Computed values

nickel vanadium oxide (NiV$_2$O$_5$) (Amm2) by r2SCAN+U → largest atomic magnetic moment 1.60 Bohr magnetons, magnetisation μ$_{0M}$ 0.00 T, magnitude of the spin polarization at the Fermi level 0.00 %, energy of the lowest non-ferromagnetic order relative to the ferromagnetic state -51 meV per magnetic atom
TaNb$_2$ intermetallic (I4/mmm) by r2SCAN+DMFT at 600 K with a fixed double counting, paramagnetic → energy gap from paramagnetic DMFT 0.0 eV, mass renormalisation factor within DMFT 1.10, electronic specific heat coefficient γ per formula unit from dynamical mean-field theory 9.5 mJ/(mol K²), largest instantaneous local magnetic moment along one axis from DMFT 1.72 Bohr magnetons, max. long-lived local moment m$_z$ (DMFT, PM phase) 0.10 Bohr magnetons
copper vanadium oxide (Cu$_2$VO$_3$) (C2/m) by r2SCAN+U → atomic volume 11 Å^3/atom
ilmenite CdSnO3 (R-3) by AFQMC on cohesion (with the RPA's size correction) → auxiliary-field QMC cohesive energy E$_{coh}$ 4.23 eV per atom, relative correlation contribution to the cohesive energy 47 %
sodium nickel fluoride (Na$_3$NiF$_6$) (P2$_1$/c) by DFT-r2SCAN → bulk modulus 54 GPa
Cr$_3$Mn$_3$In$_2$ intermetallic (P4/mmm) by DFT-r2SCAN → formation enthalpy 0.0 eV per atom
Co$_2$Be intermetallic (I4/mmm) by DFT-r2SCAN → ρ$_{calc}$ 7.52 g/cm3, energy relative to competing phases 7 meV/atom, cohesive energy 4.53 eV per atom, electronic DOS g(E$_F$) 0.62 per eV per atom
TiO(OH) (Pnma), double counting: following, bands: pbesol, kelvin: 600 by PBEsol+DMFT at 600 K → proportion of the DMFT states at the poorer bandgap edge belonging to one kind of magnetic ion 92 %
Fe$_4$Rh$_3$Ir$_9$ intermetallic (P$\bar{4}$2m) by DFT-r2SCAN → largest atomic magnetic moment 3.23 Bohr magnetons, magnetisation μ$_{0M}$ 0.00 T, magnitude of the spin polarization at the Fermi level 0.00 %, energy of the lowest non-ferromagnetic order relative to the ferromagnetic state -31 meV per magnetic atom
cobalt tin tungsten oxide (CoSnWO$_6$) (P$\bar{4}$2$_1$m) by r2SCAN+U+rVV10 → formation enthalpy -1.9 eV per atom
V$_2$P$_4$S$_{13}$ (P$\bar{1}$) by r2SCAN+rVV10 → formation enthalpy -0.5 eV per atom
Sr$_2$CoO$_3$Br (P2$_1$/m) by r2SCAN+U+rVV10 → G-modulus 32 GPa, Young's modulus 79 GPa
nickel fluoride (NiF) (P4$_2$/mmc) by r2SCAN+U → largest atomic magnetic moment 1.11 Bohr magnetons, magnetisation μ$_{0M}$ 0.00 T, energy of the lowest non-ferromagnetic order relative to the ferromagnetic state -20 meV per magnetic atom
NaAgSiF6 (P321) by DFT-r2SCAN → ρ$_{calc}$ 3.72 g/cm3, energy relative to competing phases 5 meV/atom, cohesive energy 4.44 eV per atom
Fe$_4$Co$_3$Al intermetallic (P4/mbm) by DFT-r2SCAN → ρ$_{calc}$ 7.73 g/cm3, energy relative to competing phases 34 meV/atom, cohesive energy 4.78 eV per atom, electronic DOS g(E$_F$) 0.45 per eV per atom
Bi2Sn3Te3 (Pm-3m), (100) surface by r2SCAN+rVV10 → surface energy 0.4 J/m^2
MgMn2MoO6 (Ibca) by r2SCAN+U → magnetic moment 0.0 μB/atom
zirconium vanadium phosphide (ZrVP) (P$\bar{6}$2m) by DFT-r2SCAN → largest atomic magnetic moment 1.29 Bohr magnetons, magnetisation μ$_{0M}$ 0.34 T, magnitude of the spin polarization at the Fermi level 31 %, energy of the lowest non-ferromagnetic order relative to the ferromagnetic state 44 meV per magnetic atom
TiTa$_2$W$_2$B$_4$C$_3$ (P$\bar{6}$m2) by DFT-r2SCAN → formation enthalpy -0.6 eV per atom
titanium vanadium nitride (TiVN$_2$) (I4$_1$/amd) by DFT-r2SCAN → fully quasi-harmonic mean linear thermal expansivity at room temperature computed with r2SCAN 6.5 ppm/°C, degree of cancellation of the positive thermal expansivity contribution by negative-γ phonon modes at room temperature (r2SCAN meta-GGA) 0.00 %
Ba2HfNbTe6 (P21/m) by DFT-r2SCAN → theoretical electronic band gap 0.0 eV
magnesium ruthenium oxide (Mg$_3$RuO$_5$) (Imma) by DFT-r2SCAN → largest atomic magnetic moment 1.16 Bohr magnetons, magnetisation μ$_{0M}$ 0.00 T
barium silver antimonide (BaAgSb) (I4$_1$md) by r2SCAN+rVV10 → magnetic moment 0.0 μB/atom
CrRh4 (R-3m) by DFT-r2SCAN → bulk modulus 243 GPa